Computed values

NiNbP2 (space group P6_3/mmc), W substituting for Nb, 1 out of 8 by r2SCAN-L => substitution energy 1.06 eV
SiC2N4 (space group Pn-3m), Co substituting for C, 1 out of 16 by GGA-PBEsol => substitution energy 4.62 eV
MgAgZn2 (space group I4/mmm), Au substituting for Zn, 1 out of 16 by r²SCAN => substitution energy -0.93 eV
CrF5 (space group Pbcm), Mn substituting for Cr, 1 in 4 by r²SCAN (remark: doubtful: it includes the strain energy of another functional's geometry) => substitution energy 1.49 eV
ordered Sn0.1875Ge0.4375Si0.375 (space group Cm), Al substituting for Ge (site 2 of 7), 1 out of 14 by GGA-PBEsol => substitution energy 0.37 eV
delafossite AgInO2 (space group R-3m), Mn substituting for In, 1 out of 7 by GGA-PBEsol => substitution energy 0.23 eV
MgLa2Cu4Si3 (space group P-4m2), In substituting for Mg, 1 in 4 by DFT-LDA (remark: doubtful: it includes the strain energy of another functional's geometry) => substitution energy -0.45 eV
MoNiAl10 (space group R-3), Fe substituting for Ni, 1 out of 4 by HSE => substitution energy 1.15 eV
BaAgAlH6 (space group F-43m), Ga substituting for Al, 1 out of 4 by PET-OMat-S (machine-learned potential) => substitution energy 0.80 eV
PdAl2 (space group Fm-3m), Ti substituting for Al, 1 out of 32 by MS1 (remark: doubtful: it includes the strain energy of another functional's geometry) => substitution energy 0.86 eV
TlSe-type InGaTe2 (space group I4/mcm), Sn substituting for Te, 1 in 16 by HSE => substitution energy 1.80 eV
La2Ni2GeSi (space group P-6m2), Pt substituting for Ni (next to 3 Ge), 1 out of 8 by SevenNet-0 (machine-learned potential) => substitution energy -1.19 eV
double perovskite MgLa2GeO6, W substituting for La, 1 out of 6 by HSE (remark: doubtful: it includes the strain energy of another functional's geometry) => substitution energy 8.43 eV
Zr2Se (space group P6_3/mmc), Cl substituting for Se, 1 out of 8 by PET-OMat-S (machine-learned potential) => substitution energy 0.58 eV
Mg3Ni5O8 (space group R-3m), Pd substituting for Ni (site 1 of 3), 1 out of 10 by HSE (remark: not the ground state; doubtful: the cells may be in different spin or electronic states, so their differences needn't come from the stated change) => substitution energy 2.92 eV
SrYZn2Ga2 (space group C2/m), Ta substituting for Sr, 1 out of 4 by HSE => substitution energy 3.18 eV
Zr7C2N5 (space group P-1), O substituting for N (site 1 of 3), 1 out of 10 by DFT-LDA (remark: doubtful: it includes the strain energy of another functional's geometry) => substitution energy -1.54 eV
ordered CoGe0.5Si0.5 (space group R3), Sb substituting for Ge (site 2 of 2), 1 out of 8 by r²SCAN => substitution energy 1.53 eV
D03 Fe3Ga (space group Fm-3m), Hg substituting for Ga, 1 out of 8 by GGA-PBEsol => substitution energy 2.19 eV
Ta2VSi2 (space group P4/mbm), Hf substituting for vanadium, 1 out of 6 by BEEF-vdW => substitution energy -0.07 eV
Ga3N2As (space group P63mc), Si substituting for Ga (next to 4 N), 1 in 24 by r2SCAN+rVV10 (remark: doubtful) => substitution energy 0.46 eV
TaMoS3Se (space group P3m1), Bi substituting for Se (next to 3 Ta), 1 out of 6 by r2SCAN+D3(BJ) => substitution energy 2.00 eV
Ti2Sn (space group P6_3/mmc), Be substituting for Sn, 1 out of 12 by r2SCAN+SOC (remark: doubtful: it includes the strain energy of another functional's geometry) => substitution energy 1.15 eV
chalcopyrite ZnSiAs2, In substituting for Zn, 1 out of 8 by GGA-PBEsol => substitution energy 1.13 eV